Computed values

Formula & Symmetry & System & Theory & Remark & Result \\
\hline
Hf4CuSi & P4/mcc, no. 124 & Zr atom occupying a Hf lattice site, 1 out of 16 & r2SCAN meta-GGA & - & unit-cell parameter a 6.560 angstrom; c-axis length 5.179 angstrom; mean dopant-site bond length (CN = 15) 3.176 angstrom; per-atom volume change ΔV/V0 0.268 % \\
LiCd2GaS4 & I-42m, no. 121 & - & r2SCAN meta-GGA & - & unit-cell parameter a 5.749 angstrom; c-axis length 11.01 angstrom \\
T′-La438 & - & Sb atom occupying a Ni lattice site (site 2 of 2), 1 out of 6 & DFT (PBEsol) & - & unit-cell parameter a 3.973 angstrom; c-axis length 26.00 angstrom; mean dopant-site bond length (CN = 4) 2.136 angstrom; per-atom volume change ΔV/V0 3.676 % \\
ZrIr4Sn6 & I-42m, no. 121 & - & r2SCAN meta-GGA & - & unit-cell parameter a 6.945 angstrom; c-axis length 9.655 angstrom; mass density 11.21 g/cm3; ⟨dNN⟩ 2.637 angstrom; closest atom–atom distance 2.590 angstrom \\
ordered GeS1.5Se0.5 & Cm, no. 8 & Te atom occupying a Se lattice site, 1 out of 6 & r2SCAN+D3(BJ) & - & unit-cell parameter a 10.78 angstrom; lattice parameter b 5.937 angstrom; c-axis length 6.094 angstrom; mean dopant-site bond length (CN = 2) 2.557 angstrom; per-atom volume change ΔV/V0 1.622 % \\
Si5C7 & Pm, no. 6 & Al atom occupying a Si lattice site (site 5 of 5), 1 out of 20 & r2SCAN meta-GGA & - & unit-cell parameter a 5.321 angstrom; lattice parameter b 3.017 angstrom; c-axis length 7.479 angstrom; mean dopant-site bond length (CN = 3) 1.937 angstrom; per-atom volume change ΔV/V0 0.307 % \\
Hf2ZrTiAsS7 & P1, no. 1 & intermediate pair & r2SCAN+D3(BJ) & - & unit-cell parameter a 7.205 angstrom; lattice parameter b 7.157 angstrom; c-axis length 12.01 angstrom; shortest As···As pair distance d_min 3.852 angstrom \\
B20 nickel monosilicide & P2_13, no. 198 & In atom occupying a Ni lattice site, 1 out of 16 & r2SCAN meta-GGA & - & unit-cell parameter a 4.618 angstrom; mean dopant-site bond length (CN = 7) 2.736 angstrom; per-atom volume change ΔV/V0 8.120 % \\
Y2Ir4GaGe3 & P-4m2, no. 115 & - & r2SCAN meta-GGA & - & unit-cell parameter a 4.163 angstrom; c-axis length 10.22 angstrom \\
Au2Ag & I4/mmm, no. 139 & - & r2SCAN meta-GGA & - & unit-cell parameter a 2.903 angstrom; c-axis length 12.41 angstrom \\
SrTe2 & I4/mcm, no. 140 & - & HSE06 hybrid DFT & - & unit-cell parameter a 7.033 angstrom; c-axis length 8.469 angstrom; mass density 5.436 g/cm3; ⟨dNN⟩ 2.997 angstrom; closest atom–atom distance 2.773 angstrom \\
ThPbI6 & P-31c, no. 163 & Br atom occupying an I lattice site, 1 out of 24 & HSE06 hybrid DFT & - & unit-cell parameter a 7.791 angstrom; c-axis length 14.22 angstrom; mean dopant-site bond length (CN = 2) 3.002 angstrom; per-atom volume change ΔV/V0 -0.539 % \\
Ni8Ga2Sb & C2/m, no. 12 & - & r2SCAN meta-GGA & - & unit-cell parameter a 12.85 angstrom; lattice parameter b 3.680 angstrom; c-axis length 5.694 angstrom; mass density 9.389 g/cm3; ⟨dNN⟩ 2.442 angstrom; cell angle beta (conventional cell) 106.3 degrees \\
Co3Ni4Cu & P4mm, no. 99 & Pt atom occupying a Ni lattice site (next to 4 Cu and 8 Ni), 25% Pt substitution & DFT (PBEsol) & - & unit-cell parameter a 2.546 angstrom; c-axis length 13.86 angstrom; mean dopant-site bond length (CN = 12) 2.605 angstrom; per-atom volume change ΔV/V0 6.900 % \\
ScNiZnAl & Imm2 & - & r2SCAN meta-GGA & - & unit-cell parameter a 4.361 angstrom; lattice parameter b 4.363 angstrom; c-axis length 6.147 angstrom; mass density 5.564 g/cm3; ⟨dNN⟩ 2.667 angstrom; mean bond length at the Zn site for 8-fold coordination 2.668 angstrom \\
YZr2Zn9 & C2/m, no. 12 & - & r2SCAN meta-GGA & - & unit-cell parameter a 9.098 angstrom; lattice parameter b 5.250 angstrom; c-axis length 8.836 angstrom \\
Cr2MnPd9 & P4/mmm & Zn substituting for Pd (site 3 of 4), 1 in 36 & r2SCAN meta-GGA & - & unit-cell parameter a 3.905 angstrom; c-axis length 11.60 angstrom; mean dopant-site bond length (CN = 12) 2.724 angstrom; per-atom volume change ΔV/V0 -0.322 % \\
Zn2SnSiAs4 & I-4, no. 82 & Cu atom occupying a Zn lattice site (site 1 of 2), 1 out of 8 & r2SCAN meta-GGA & - & unit-cell parameter a 5.702 angstrom; c-axis length 11.40 angstrom; mean dopant-site bond length (CN = 4) 2.370 angstrom; per-atom volume change ΔV/V0 -0.771 % \\
cubic potassium cadmium fluoride & - & - & DFT (PBEsol) & - & unit-cell parameter a 4.397 angstrom; mass density 4.073 g/cm3; ⟨dNN⟩ 2.381 angstrom; mean bond length at the K site for 12-fold coordination 3.109 angstrom \\
HfZr4CN4 & I4mm, no. 107 & Pb atom occupying a Zr lattice site (site 3 of 4), 1 out of 20 & r2SCAN meta-GGA & - & unit-cell parameter a 3.269 angstrom; c-axis length 23.16 angstrom; mean dopant-site bond length (CN = 6) 2.492 angstrom; per-atom volume change ΔV/V0 1.704 % \\
Sc2RuCo & Fm-3m & Mn substituting for Co, 1 in 8 & r2SCAN meta-GGA & doubtful & unit-cell parameter a 6.353 angstrom; mean dopant-site bond length (CN = 8) 2.833 angstrom; per-atom volume change ΔV/V0 2.615 % \\
Ti2GaN & P6_3/mmc, no. 194 & Sb atom occupying a Ti lattice site, 1 out of 16 & r2SCAN meta-GGA & - & unit-cell parameter a 3.010 angstrom; c-axis length 13.60 angstrom; mean dopant-site bond length (CN = 3) 2.600 angstrom; per-atom volume change ΔV/V0 3.482 % \\
YAl3C3 & P6_3/mmc, no. 194 & Pb atom occupying an Al lattice site (3-fold site), 1 out of 18 & r2SCAN meta-GGA & - & unit-cell parameter a 3.449 angstrom; c-axis length 17.34 angstrom; mean dopant-site bond length (CN = 3) 2.174 angstrom; per-atom volume change ΔV/V0 2.215 % \\
ZrNbV4 & F-43m & Mn substituting for V, 1 in 16 & r2SCAN meta-GGA & - & unit-cell parameter a 7.216 angstrom; mean dopant-site bond length (CN = 6) 2.431 angstrom; per-atom volume change ΔV/V0 -0.734 % \\